Mg3Ir2Ag (P4/mmm), (110) surface, 6.7 Å film by MS-PBEl => work function Φ 4.3 eV